First-principles data

Q: What does r2SCAN on r2SCAN+rVV10 geometries give for one H2 molecule in glassy Y2Si2O7 (deepest energy well in a single cell, centered 2.52 Å from the closest atom of the undisturbed matrix, with a closest contact of 2.38 Å between H and O) (remark: not checked against measurements; a learned potential made the glass)?
A: The dissolution energy (referenced to the free gas, negative if favorable) is 0.03 eV.

Task: estimate the RPBE on r2SCAN geometries result for interstitial Mg in Ni2Si in Pnma (remark: not checked against measurements; the whole cell distorts, so it may depend on the cell's size; it pushes an atom of Ni off its site).
Answer: E_sol(Mg) vs. bulk Mg 3.42 eV